Calculated properties

We ran DFT (r2SCAN) on O vacancy with added F near the amorphous HfO2/amorphous InGa3Zn2O8 interface (depth in a-InGa3Zn2O8 = 0.7 Å, relative to interface 1) (remark: one site in one model; a nearby site is lower; a lower state of another sort isn't counted; a lower structure may be missing; not checked against measurements) and found that its E_b (positive if bound) vs. interstitial F 5.4 Å into amorphous InGa3Zn2O8, E_F at the valence band maximum of amorphous InGa3Zn2O8 is 1.12 eV.